{"compound": "tetragonal yttrium orthovanadate", "space_group": "P4/nbm, no. 125", "method": "SCAN", "remark": "doubtful: it includes the strain energy of another functional's geometry", "total energy with respect to the I41/amd structure [meV/atom]": 70.71}
{"compound": "AuCu", "space_group": "Pmma", "method": "MACE-MPA-0 (machine-learned potential)", "total energy with respect to the I41/amd structure [meV/atom]": -14.39}